Calculated properties

Compound & Symmetry & Case & Functional & Remark & Result \\
\hline
FeNiB2 & Pmc21 & +1.5% biaxial strain in the (001) plane & GGA-PBEsol & - & strain-induced change in total energy 5.320 meV per atom; mean biaxial stress (tension positive) 7.482 GPa \\
SrCaTiO4 & I4mm & -1% biaxial strain in the (001) plane & SevenNet-0 (machine-learned potential) & - & strain-induced change in total energy 2.024 meV per atom; mean biaxial stress (tension positive) -2.476 GPa \\
GeSi3C3Sn & Cm & +1% uniaxial strain along [100] & PET-MAD-S 1.6+D3(BJ) (machine-learned potential) & - & strain-induced change in total energy 1.055 meV per atom; uniaxial tensile stress (negative in compression) 2.521 GPa \\
ordered Hg₀.₅Zn₀.₅S & P3m1 & +1.5% uniaxial strain along [11-20] & SevenNet-l3i5 (machine-learned potential) & - & strain-induced change in total energy 0.765 meV per atom; uniaxial tensile stress (negative in compression) 0.694 GPa \\
10H-ZnS & - & +0.8% biaxial strain in the (10-10) plane & Stillinger-Weber (force field) & - & strain-induced change in total energy 0.746 meV per atom; mean biaxial stress (tension positive) 0.754 GPa \\
TiTa₂C₃ & C2/m & -4.5% uniaxial strain along [100] & CHGNet 0.3.0 (machine-learned potential) & - & strain-induced change in total energy 19.59 meV per atom; uniaxial tensile stress (negative in compression) -13.86 GPa \\
Ga₂InAsSb₂ & P3m1 & +1.5% shear strain between [0001] and [1-100] & MACE-MPA-0 (machine-learned potential) & - & strain-induced change in total energy 0.413 meV per atom; shear stress 0.295 GPa \\
AgBr & F-43m & +1% biaxial strain in the (001) plane & SevenNet-0 (machine-learned potential) & - & strain-induced change in total energy 0.215 meV per atom; mean biaxial stress (tension positive) 0.114 GPa \\
Fe4GeSi3 & R3 & +2% biaxial strain in the (0001) plane & GGA-PBE & - & strain-induced change in total energy 11.61 meV per atom; mean biaxial stress (tension positive) 7.770 GPa \\
AlZnScO₄ & R3m & -1.5% biaxial strain in the (0001) plane & DFT-LDA & - & strain-induced change in total energy 5.446 meV per atom; mean biaxial stress (tension positive) -5.395 GPa \\
CaCl2 & Fm-3m & +2% biaxial strain in the (001) plane & GGA-PBEsol & - & strain-induced change in total energy 6.122 meV per atom; mean biaxial stress (tension positive) 1.974 GPa \\
Mg3Al2O6 & R3m & -0.8% biaxial strain in the (0001) plane & GGA-PBEsol & - & strain-induced change in total energy 1.409 meV per atom; mean biaxial stress (tension positive) -2.580 GPa \\
Cd₃Mg₃S₄Se₂ & Cm & +3.38% shear strain between [010] and [001] & SevenNet-l3i5+D3(BJ) (machine-learned potential) & - & strain-induced change in total energy 2.282 meV per atom; shear stress 1.105 GPa \\
TaSiC₂ & P3m1 & +3% biaxial strain in the (0001) plane, other dimensions held & PET-OMat-S (machine-learned potential) & - & strain-induced change in total energy 29.68 meV per atom; mean biaxial stress (tension positive) 11.90 GPa \\
Mg2ZnO3 & P-3m1 & -1% uniaxial strain along [0001] & SevenNet-0 (machine-learned potential) & - & strain-induced change in total energy 0.718 meV per atom; uniaxial tensile stress (negative in compression) -2.333 GPa \\
ordered ZrS₀.₂₅Se₁.₇₅ & - & 2D sheet, +1.5% biaxial strain in its plane & GGA-PBE & - & strain-induced change in total energy 4.443 meV per atom; avg. in-plane σ2D (tension > 0) 1.110 N/m \\
ordered Ta₀.₅Nb₀.₅N & P3̄m1 & +2.4% biaxial strain in the (0001) plane, other dimensions held & PET-OMAD-S (machine-learned potential) & - & strain-induced change in total energy 25.29 meV per atom; mean biaxial stress (tension positive) 15.32 GPa \\
Cu₂O & R3̄m & +1.2% uniaxial strain along [1-100] & PET-OMAD-S (machine-learned potential) & - & strain-induced change in total energy 0.053 meV per atom; uniaxial tensile stress (negative in compression) 0.058 GPa \\
ordered GaTe₀.₇₅S₀.₂₅ & P3m1 & -2% biaxial strain in the (0001) plane & PBE+D3 & - & strain-induced change in total energy 6.583 meV per atom; mean biaxial stress (tension positive) -1.840 GPa \\
2H-Ge & - & -3% biaxial strain in the (0001) plane & PET-OMat-S (machine-learned potential) & - & strain-induced change in total energy 20.68 meV per atom; mean biaxial stress (tension positive) -4.859 GPa \\
AlFeBi₂O₆ & R3 & +2.4% uniaxial strain along [1-100], other dimensions held & SevenNet-0 (machine-learned potential) & not the ground state & strain-induced change in total energy 3.693 meV per atom; uniaxial tensile stress (negative in compression) 4.140 GPa \\
In₆P₅As & C222 & +1% biaxial strain in the (001) plane & GGA-PBEsol & - & strain-induced change in total energy 1.266 meV per atom; mean biaxial stress (tension positive) 0.845 GPa \\
BiAgS₂ & R3̄m & +3.6% uniaxial strain along [11-20], other dimensions held & CHGNet 0.3.0+D3(BJ) (machine-learned potential) & - & strain-induced change in total energy 4.545 meV per atom; uniaxial tensile stress (negative in compression) 1.748 GPa \\
ordered W₀.₈Mo₀.₂ & Fmmm & -0.5% biaxial strain in the (100) plane & PET-MAD-S 1.6 (machine-learned potential) & - & strain-induced change in total energy 1.044 meV per atom; mean biaxial stress (tension positive) -2.161 GPa \\